## S for Si in the film (site 5, with 6 Ti and 2 Si as neighbours) at a contact of amorphous Ti0.50Si0.50 on Si, sample 6
r2SCAN (our DFT code, on VASP's structure) results
ΔE_seg (bulk reference): -2.44 eV
electron barrier height shift: -0.00738 eV

## Si(001)/SiO2 interface (model A, ε = +0.7%) with Si hopping via O-Si⁴⁺-O around site 32 (θ(Si-O-Si) = 167°, 165°)
PET-MAD (a learned potential) results
defect formation energy relative to the atom in c-Si: 4.58 eV
diffusion barrier: 0.647 eV

## insertion of GeCl(NH2) into the H3C–GeH3 bond
ωB97M-V (PySCF, def2-TZVPD, basis: jun-cc-pV(T+d)Z) results
energy barrier of the insertion reaction: 190.84 kJ mol⁻¹
ΔrE: -52.05 kJ mol⁻¹

## Ga in a void of the film (site 1, with 3 Ge and 2 Si as neighbours) at a contact of amorphous Ti0.50(Si,Ge)0.50 on Si0.5Ge0.5, sample 15
r2SCAN (VASP, relaxed) results
ΔE_seg (bulk reference): -0.542 eV
electron barrier height shift: -0.245 eV
extra volume due to the impurity atom: 6.65 Å^3

## (10-11) GB in Ru interstitially doped with O at positions 2 and 3
PET-MAD (a learned potential) results
grain boundary segregation energy per defect: -1.67 eV
grain boundary formation energy: -3.66 J m⁻²
volume expansion per unit boundary area: 1.37 Å

## Sn_i in the a-Ti0.50Si0.50 layer of a contact to Si (site 2, coordination 2 Ti + 7 Si, sample 25)
r2SCAN (VASP, relaxed, spin orbit: False) results
ΔE_seg (bulk reference): 0.401 eV
electron barrier height shift: 0.0835 eV
extra volume due to the impurity atom: 13.9 Å^3

## O/Ir(111) (ε = -2%)
BEEF-vdW (Quantum ESPRESSO) results
O chemisorption energy at 1/4 ML: -1.43 eV
work function at 1/4 ML relative to the clean surface: 0.58 eV

## a (21-30) grain boundary in Ru with C in hole 3
PET-MAD (a learned potential) results
grain boundary segregation energy per defect: -0.957 eV
volume expansion per unit boundary area: 0.403 Å